Computed values

Formula  Space group  System  Theory  Remark  Result
Ca2BiI  R-3m  -  HSE06 with spin-orbit coupling where it matters, averaged at 300 K, over all directions  -  avg. m_h* at the HSE06 level 0.38 m₀
Ta2Hf3ScPbSb3S18  P321  -  r²SCAN  -  atomic volume 27 Å³/atom
Ti2Co2SnSb  P-4m2  -  r²SCAN  -  atomic volume 17 Å³/atom
LiSi2As3  Cc  -  r2SCAN+rVV10  -  magnetic moment 0.0 Bohr magnetons per atom
gold indium aluminum sulfide Au17InAl18S36  Amm2  -  B3LYP  -  theoretical electronic band gap 1.7 eV
barium zinc palladium fluoride BaZn7Pd8F48  P-1  -  r2SCAN0  -  magnetic moment 0.0 Bohr magnetons per atom
LiSiB6  R-3m  (10-14) surface  r²SCAN  may be polar  surface energy per unit area 2.1 J/m2
ruthenium tantalum oxide RuTa2O6  P4_2/mnm  -  r²SCAN  -  magnetic moment 0.0 Bohr magnetons per atom